DFT results

CuAu-I Ga0.5Al0.5As, gallium-site ruthenium, an ordered alloy, with the pure elements as reservoirs | r2SCAN with HSE06 band edges (remark: not checked against measurements) | E_form (EF at midgap) 2.53 eV | stable charge state q at midgap EF 0.00 e
ferroelectric lithium metaniobate in R3c, no. 161, niobium-site gallium, with the pure elements as reservoirs | HSE06 (remark: a hybrid suits this metal reservoir poorly; not checked against measurements) | E_form (EF at midgap) 5.57 eV | stable charge state q at midgap EF -2 e | formation energy in the +4 charge state with the Fermi level at the valence band maximum 1.71 eV | formation energy in the +3 charge state with the Fermi level at the valence band maximum 2.57 eV | formation energy in the +2 charge state with the Fermi level at the valence band maximum 3.99 eV | formation energy in the -2 charge state with the Fermi level at the valence band maximum 10.80 eV
alpha-aluminium trifluoride, carbon interstitial, with the pure elements as reservoirs | r2SCAN with HSE06 band edges (remark: a lower state may be missing; not checked against measurements) | E_form (EF at midgap) 6.96 eV | stable charge state q at midgap EF 0.00 e
ordered Sc0.125Al0.875N in Cm, no. 8, tantalum interstitial, an ordered alloy, with the pure elements as reservoirs | r2SCAN with HSE06 band edges (remark: a lower state may be missing; an unsure finite-size correction; not checked against measurements) | E_form (EF at midgap) 7.26 eV | stable charge state q at midgap EF 3 e
Al7BN8 in Cm, no. 8, aluminum-site zirconium, an ordered alloy, on the 4b site with 4 N neighbours at a mean 1.90 Å, with the pure elements as reservoirs | HSE06 (remark: a hybrid suits this metal reservoir poorly; not checked against measurements) | E_form (EF at midgap) 0.74 eV | stable charge state q at midgap EF 1 e | formation energy in the +1 charge state with the Fermi level at the valence band maximum -1.78 eV | formation energy in the 0 charge state with the Fermi level at the valence band maximum 1.88 eV | formation energy in the -1 charge state with the Fermi level at the valence band maximum 5.99 eV | formation energy in the -3 charge state with the Fermi level at the valence band maximum 15.99 eV
rutile GeO2 in P42/mnm, Ta on Ge's site, with the pure elements as reservoirs | rev-vdW-DF2 with HSE06 band edges (remark: not checked against measurements) | E_form (EF at midgap) -3.71 eV | stable charge state q at midgap EF 1 e
cubic boron monoarsenide, boron-site copper, with the pure elements as reservoirs | HSE06 (remark: not checked against measurements) | E_form (EF at midgap) 2.35 eV | stable charge state q at midgap EF -1 e | formation energy in the +1 charge state with the Fermi level at the valence band maximum 2.58 eV | formation energy in the 0 charge state with the Fermi level at the valence band maximum 2.72 eV | formation energy in the -1 charge state with the Fermi level at the valence band maximum 3.27 eV | formation energy in the -2 charge state with the Fermi level at the valence band maximum 4.48 eV
B-ditantalum pentoxide, silicon interstitial, with the pure elements as reservoirs | rev-vdW-DF2 with HSE06 band edges (remark: a lower state may be missing; an unsure finite-size correction; not checked against measurements) | E_form (EF at midgap) -4.23 eV | stable charge state q at midgap EF 4 e
rutile titanium(IV) oxide, titanium-site phosphorus, with the pure elements as reservoirs | rev-vdW-DF2 with HSE06 band edges (remark: not checked against measurements) | E_form (EF at midgap) 3.69 eV | stable charge state q at midgap EF 1 e
ceria (ceric oxide) in Fm-3m, no. 225, arsenic interstitial, with the pure elements as reservoirs | HSE06 (remark: a lower state may be missing; not checked against measurements) | E_form (EF at midgap) 1.77 eV | stable charge state q at midgap EF 3 e | formation energy in the +3 charge state with the Fermi level at the valence band maximum -3.67 eV | formation energy in the +2 charge state with the Fermi level at the valence band maximum -0.88 eV | formation energy in the 0 charge state with the Fermi level at the valence band maximum 5.23 eV | formation energy in the -1 charge state with the Fermi level at the valence band maximum 8.50 eV
rhombohedral yttrium oxide fluoride, molybdenum interstitial, with the pure elements as reservoirs | r2SCAN with HSE06 band edges (remark: a lower state may be missing; not checked against measurements) | E_form (EF at midgap) 4.28 eV | stable charge state q at midgap EF 2 e
zinc-blende carborundum, silver interstitial, with the pure elements as reservoirs | r2SCAN with HSE06 band edges (remark: a lower state may be missing; not checked against measurements) | E_form (EF at midgap) 9.51 eV | stable charge state q at midgap EF 1 e
YAl3N4 in Cm, no. 8, yttrium-site molybdenum, an ordered alloy, with the pure elements as reservoirs | rev-vdW-DF2 with HSE06 band edges (remark: not checked against measurements) | E_form (EF at midgap) 2.12 eV | stable charge state q at midgap EF 2 e
ferroelectric orthorhombic hafnium(IV) oxide, hafnium-site palladium, with the pure elements as reservoirs | r2SCAN with HSE06 band edges (remark: not checked against measurements) | E_form (EF at midgap) 10.10 eV | stable charge state q at midgap EF -2 e
zinc-blende Ge0.5Si0.5, germanium-site cerium, with the pure elements as reservoirs | HSE06 (remark: a hybrid suits this metal reservoir poorly; not checked against measurements) | E_form (EF at midgap) 1.59 eV | stable charge state q at midgap EF -1 e | formation energy in the -1 charge state with the Fermi level at the valence band maximum 2.14 eV
2H-MoSe2 in P63/mmc, Si on Se's site, with the pure elements as reservoirs | r2SCAN+rVV10 with HSE06 band edges (remark: not checked against measurements) | E_form (EF at midgap) 2.76 eV | stable charge state q at midgap EF -1 e
ordered Ge0.25Si0.75 in P-4m2, no. 115, ruthenium interstitial, an ordered alloy, with the pure elements as reservoirs | rev-vdW-DF2 with HSE06 band edges (remark: a lower state may be missing; not checked against measurements) | E_form (EF at midgap) 1.99 eV | stable charge state q at midgap EF 0.00 e
monoclinic diarsenic triselenide, carbon interstitial, with the pure elements as reservoirs | rev-vdW-DF2 with HSE06 band edges (remark: a lower state may be missing; not checked against measurements) | E_form (EF at midgap) 2.85 eV | stable charge state q at midgap EF 0.00 e
Cu2O in Pn-3m, interstitial Co, with the pure elements as reservoirs | HSE06 (remark: a lower state may be missing; a hybrid suits this metal reservoir poorly; not checked against measurements) | E_form (EF at midgap) 2.22 eV | stable charge state q at midgap EF 1 e | formation energy in the +1 charge state with the Fermi level at the valence band maximum 1.20 eV | formation energy in the 0 charge state with the Fermi level at the valence band maximum 3.05 eV
cubic indium monoarsenide in F-43m, no. 216, indium-site titanium, with the pure elements as reservoirs | rev-vdW-DF2 with HSE06 band edges (remark: not checked against measurements) | E_form (EF at midgap) -0.37 eV | stable charge state q at midgap EF 1 e
BN in F-43m, C on N's site, with the pure elements as reservoirs | HSE06 (remark: not checked against measurements) | E_form (EF at midgap) 3.06 eV | stable charge state q at midgap EF -1 e | formation energy in the 0 charge state with the Fermi level at the valence band maximum 4.89 eV | formation energy in the -1 charge state with the Fermi level at the valence band maximum 5.95 eV
magnesium aluminium oxide spinel, oxygen-site fluorine, with the pure elements as reservoirs | rev-vdW-DF2 with HSE06 band edges (remark: not checked against measurements) | E_form (EF at midgap) -0.02 eV | stable charge state q at midgap EF 1 e
tungstia in P21/c, no. 14, sodium interstitial, with the pure elements as reservoirs | HSE06 (remark: a lower state may be missing; not checked against measurements) | E_form (EF at midgap) -3.55 eV | stable charge state q at midgap EF 1 e | formation energy in the +1 charge state with the Fermi level at the valence band maximum -5.11 eV | formation energy in the 0 charge state with the Fermi level at the valence band maximum -2.13 eV
wurtzite aluminium nitride in P63mc, no. 186, aluminum-site molybdenum, with the pure elements as reservoirs | rev-vdW-DF2 with HSE06 band edges (remark: not checked against measurements) | E_form (EF at midgap) 4.94 eV | stable charge state q at midgap EF 1 e
beta-trisilicon tetranitride, silicon-site titanium, with the pure elements as reservoirs | r2SCAN with HSE06 band edges (remark: not checked against measurements) | E_form (EF at midgap) 0.11 eV | stable charge state q at midgap EF 0.00 e
1T-hafnium(IV) sulfide, hafnium-site gallium, with the pure elements as reservoirs | HSE06 (remark: a hybrid suits this metal reservoir poorly; not checked against measurements) | E_form (EF at midgap) 4.43 eV | stable charge state q at midgap EF -1 e | formation energy in the +1 charge state with the Fermi level at the valence band maximum 4.86 eV | formation energy in the -1 charge state with the Fermi level at the valence band maximum 5.34 eV
sphalerite zinc telluride, zinc-site cobalt, with the pure elements as reservoirs | HSE06 (remark: a hybrid suits this metal reservoir poorly; not checked against measurements) | E_form (EF at midgap) 0.28 eV | stable charge state q at midgap EF 0.00 e | formation energy in the 0 charge state with the Fermi level at the valence band maximum 0.28 eV | formation energy in the -1 charge state with the Fermi level at the valence band maximum 1.85 eV
diamond-cubic germanium in Fd-3m, no. 227, substitutional rhodium impurity, with the pure elements as reservoirs | HSE06 (remark: an unsure finite-size correction; a hybrid suits this metal reservoir poorly; not checked against measurements) | E_form (EF at midgap) 0.53 eV | stable charge state q at midgap EF -1 e | formation energy in the +1 charge state with the Fermi level at the valence band maximum 0.44 eV | formation energy in the 0 charge state with the Fermi level at the valence band maximum 0.53 eV | formation energy in the -1 charge state with the Fermi level at the valence band maximum 0.91 eV
zinc-blende InP in F-43m, Hf on In's site, with the pure elements as reservoirs | HSE06 (remark: a hybrid suits this metal reservoir poorly; not checked against measurements) | E_form (EF at midgap) -0.62 eV | stable charge state q at midgap EF 1 e | formation energy in the +1 charge state with the Fermi level at the valence band maximum -1.33 eV
ZrO2 in P42/nmc, interstitial Co, in the growth that favours it most, with chemical potentials relative to the elements of 0 eV for Co | r2SCAN with HSE06 band edges (remark: a lower state may be missing; not checked against measurements) | E_form (EF at midgap) 2.05 eV
yttrium aluminum garnet (Y3Al5O12), aluminum-site silicon, on the 24d site with 4 O neighbours at a mean 1.77 Å, with the pure elements as reservoirs | HSE06 (remark: not checked against measurements) | E_form (EF at midgap) -0.11 eV | stable charge state q at midgap EF 1 e | formation energy in the +1 charge state with the Fermi level at the valence band maximum -3.26 eV | formation energy in the 0 charge state with the Fermi level at the valence band maximum 2.76 eV
ordered InAs0.25P0.75 in P-43m, no. 215, chlorine interstitial, an ordered alloy, with the pure elements as reservoirs | r2SCAN+rVV10 with HSE06 band edges (remark: a lower state may be missing; not checked against measurements) | E_form (EF at midgap) 0.74 eV | stable charge state q at midgap EF 1 e